crystal; system; theory; remark; average first-shell distance around rhenium [Å]; smallest first-neighbour distance around rhenium [Å]; longest Re nearest-neighbor bond length [Å]; displacement of the Re atom from its ideal lattice site [Å]; net magnetisation per impurity atom [μB]; ⟨d_NN⟩ of the replaced atom in the pure host [Å]
2H-stacked WSe2 (P63/mmc) in which rhenium substitutes for 4.17% of the tungsten atoms (impurity density 6.7×10²⁰ cm⁻³); bulk layered crystal, periodic array of neutral dopants, at the undoped r2SCAN+rVV10 lattice, site symmetry mm2; r2SCAN+rVV10; "not checked against measurements; another form is close in energy, and other methods may prefer it"; 2.518; 2.481; 2.537; 0.16; 0.95; 2.533